Calculated properties

compound; symmetry; theory; interband imaginary permittivity ε″ at 3 eV; interband imaginary permittivity ε″ at 5 eV
PdRh2Te4; C2/m; r2SCAN; 10; 6.5